DFT results

| Crystal | Symmetry | Case | Theory | Remark | Electronic DOS in a window of about ±0.2 eV centered on the Fermi energy [states/eV per atom] |
|---|---|---|---|---|---|
| Ag5Al2 | R-3m | (10-11) surface, 10.0 Å film | vdW-DF3-opt1 | doubtful: the cells may differ in a second way, such as a distortion that only some of them made, so their differences needn't come from the stated change | 0.329 |